Calculated properties

Compound; System; Theory; Remark; Mean electronic dielectric constant
tetragonal (P42/nmc) Hf0.5Zr0.5O2 with Ca on 9.38% of the cation sites and compensating vacancies on 4.69% of the O sites; stress-free, one quasi-random Zr15Hf14Ca3O61 cell; r²SCAN+rVV10; "not checked against measurements; the tetragonal cell is distorted, and is tetragonal only on average; nearer to cubic than to tetragonal"; 4.74
m-phase Hf0.25Zr0.75O2 (P21/c) with a cerium content of 6.25% of all cations; stress-free, Zr23Hf7Ce2O64 SQS supercell, one configuration; DFT-PBEsol; not checked against measurements; 5.36
tetragonal (P42/nmc) HfO2 with Al on 6.25% of the cation sites and compensating vacancies on 1.56% of the O sites; clamped to the polar phase's (001) plane at +2% biaxial strain, in its own lowest orientation, one quasi-random Hf30Al2O63 cell; DFT-PBEsol; "not checked against measurements; the tetragonal cell is distorted, and is tetragonal only on average"; 4.96
monoclinic ZrO2, space group P21/c, doped with zinc (3.12% of cation sites) and containing 1.56% compensating oxygen vacancies; stress-free, Zr31ZnO63 SQS supercell, one configuration; DFT (LDA); not checked against measurements; 5.25
Ce-doped tetragonal Hf0.5Zr0.5O2 (P42/nmc) with 6.25% of the cation sites substituted; in-plane lattice fixed to the polar phase's (001) plane at 0% biaxial strain, most stable orientation of this phase, one Hf15Zr15Ce2O64 special quasirandom structure; DFT-PBEsol; not checked against measurements; 5.53
tetragonal (P42/nmc) HfO2 with Gd on 6.25% of the cation sites and Nb on 6.25% of the cation sites; stress-free, one quasi-random Hf28Gd2Nb2O64 cell; DFT (LDA); not checked against measurements; 5.29
polar Pca2₁ Hf0.5Zr0.5O2 containing Co on 3.12% of cation sites together with compensating O-site vacancies on 1.56% of O sites; stress-free, Zr16Hf15CoO63 SQS supercell, one configuration; DFT-HSE06; not checked against measurements; 4.52
monoclinic (P21/c) ZrO2 with La on 3.12% of the cation sites, Y on 3.12% of the cation sites and compensating vacancies on 1.56% of the O sites; stress-free, one quasi-random Zr30LaYO63 cell; DFT-r2SCAN; not checked against measurements; 4.79
HfO2:Ce (Pca2₁, Ce on 3.12% of cation sites); stress-free, Hf31CeO64 SQS supercell, one configuration; DFT-r2SCAN; not checked against measurements; 4.78
tetragonal (P42/nmc) HfO2 with Be on 3.12% of the cation sites and compensating vacancies on 1.56% of the O sites; clamped to the polar phase's (001) plane at -2% biaxial strain, in its own lowest orientation, one quasi-random Hf31BeO63 cell; DFT-PBEsol; "not checked against measurements; the tetragonal cell is distorted, and is tetragonal only on average"; 5.08
monoclinic (P21/c) Hf0.5Zr0.5O2 with La on 6.25% and Ga on 6.25% of cation sites and compensating vacancies on 3.12% of O sites; stress-free, Hf14Zr14La2Ga2O62 SQS supercell, one configuration; DFT-HSE06; not checked against measurements; 4.30
Gd/Ta co-substituted HfO2 (monoclinic, P21/c) with cation fractions of 12.5% and 12.5%, respectively; stress-free, Hf24Gd4Ta4O64 SQS supercell, one configuration; r²SCAN+rVV10; not checked against measurements; 4.69
P42/nmc tetragonal ZrO2, Gd on 6.25% of cation sites, compensating O vacancies on 1.56% of O sites; stress-free, Zr30Gd2O63 SQS supercell, one configuration; DFT (LDA); not checked against measurements; 5.53
In/Nb co-substituted Hf0.5Zr0.5O2 (monoclinic, P21/c) with cation fractions of 12.5% and 12.5%, respectively; stress-free, Hf12Zr12In4Nb4O64 SQS supercell, one configuration; r²SCAN+rVV10; not checked against measurements; 4.91
polar Pca2₁ Hf0.5Zr0.5O2 containing B on 6.25% of cation sites together with compensating O-site vacancies on 1.56% of O sites; stress-free, Hf15Zr15B2O63 SQS supercell, one configuration; r²SCAN+rVV10; not checked against measurements; 4.73
monoclinic (P21/c) ZrO2 with Li on 6.25% of the cation sites and compensating vacancies on 4.69% of the O sites; stress-free, one quasi-random Zr30Li2O61 cell; DFT-r2SCAN; not checked against measurements; 4.65
Ge-doped tetragonal ZrO2 (P42/nmc) with 6.25% of the cation sites substituted; in-plane lattice fixed to the polar phase's (111) plane at -3% biaxial strain, most stable orientation of this phase, one Zr30Ge2O64 special quasirandom structure; r²SCAN+rVV10; "not checked against measurements; the tetragonal cell is distorted, and is tetragonal only on average"; 4.97
tetragonal (P42/nmc) ZrO2 co-doped with Gd on 12.5% and Ge on 6.25% of the cation sites, with compensating vacancies on 3.12% of the O sites; stress-free, Zr26Gd4Ge2O62 SQS supercell, one configuration; DFT-HSE06; "not checked against measurements; the tetragonal cell is distorted, and is tetragonal only on average"; 4.54
monoclinic HfO2, space group P21/c, doped with samarium (18.8% of cation sites) and containing 4.69% compensating oxygen vacancies; stress-free, Hf26Sm6O61 SQS supercell, one configuration; r²SCAN+rVV10; not checked against measurements; 4.45
polar orthorhombic (Pca21) Hf0.5Zr0.5O2 with Ce on 18.8% of the cation sites; stress-free, one quasi-random Hf13Zr13Ce6O64 cell; DFT-r2SCAN; not checked against measurements; 5.27
monoclinic (P21/c) Hf0.5Zr0.5O2 with Eu on 6.25% of the cation sites and compensating vacancies on 1.56% of the O sites; stress-free, one quasi-random Hf15Zr15Eu2O63 cell; r²SCAN+rVV10; not checked against measurements; 4.68
tetragonal HfO2 (P42/nmc) with Ce on 6.25% of cation sites in a layer-by-layer filling of adjacent cation planes normal to the polar phase's c axis; Hf30Ce2O64 supercell, zero stress; DFT-HSE06; not checked against measurements; 4.54
tetragonal P42/nmc HfO2 with Al and P substituting 6.25% and 6.25% of the cations, respectively; stress-free, Hf28Al2P2O64 SQS supercell, one configuration; DFT-PBEsol; "not checked against measurements; the tetragonal cell is distorted, and is tetragonal only on average"; 4.90
monoclinic HfO2, space group P21/c, doped with aluminum (18.8% of cation sites) and containing 4.69% compensating oxygen vacancies; stress-free, Hf26Al6O61 SQS supercell, one configuration; r²SCAN+rVV10; not checked against measurements; 4.27
tetragonal (P42/nmc) HfO2 with Ti on 12.5% of the cation sites; clamped to the polar phase's (001) plane at +2% biaxial strain, in its own lowest orientation, one quasi-random Hf28Ti4O64 cell; r²SCAN+rVV10; "not checked against measurements; the tetragonal cell is distorted, and is tetragonal only on average"; 4.84
monoclinic (P21/c) Hf0.5Zr0.5O2 with La on 12.5% of the cation sites and W on 6.25% of the cation sites; stress-free, one quasi-random Hf13Zr13La4W2O64 cell; DFT-HSE06; "not checked against measurements; the monoclinic phase is strongly distorted"; 4.40
tetragonal (P42/nmc) HfO2 with Tm on 12.5% of the cation sites and compensating vacancies on 3.12% of the O sites; stress-free, one quasi-random Hf28Tm4O62 cell; DFT (LDA); "not checked against measurements; the tetragonal cell is distorted, and is tetragonal only on average; the cell is held, and may deform if free; nearer to cubic than to tetragonal"; 5.07
monoclinic (P21/c) HfO2 with La on 3.12% and Al on 3.12% of cation sites and compensating vacancies on 1.56% of O sites; stress-free, Hf30LaAlO63 SQS supercell, one configuration; DFT-r2SCAN; not checked against measurements; 4.50
Ge/Ti co-substituted Hf0.5Zr0.5O2 (monoclinic, P21/c) with cation fractions of 6.25% and 6.25%, respectively; stress-free, Hf14Zr14Ge2Ti2O64 SQS supercell, one configuration; DFT-r2SCAN; not checked against measurements; 4.79
tetragonal (P42/nmc) ZrO2 with Sr on 6.25% of the cation sites and compensating vacancies on 3.12% of the O sites; clamped to the polar phase's (111) plane at 0% biaxial strain, in its own lowest orientation, one quasi-random Zr30Sr2O62 cell; DFT (LDA); not checked against measurements; 5.43
Lu,Ta-codoped polar orthorhombic HfO2 (Pca2₁) with 3.12% Lu and 3.12% Ta on the cation sites; stress-free, Hf30LuTaO64 SQS supercell, one configuration; DFT-r2SCAN; not checked against measurements; 4.72
Y,Ta-codoped polar orthorhombic HfO2 (Pca2₁) with 6.25% Y and 6.25% Ta on the cation sites; stress-free, Hf28Y2Ta2O64 SQS supercell, one configuration; DFT (LDA); not checked against measurements; 5.19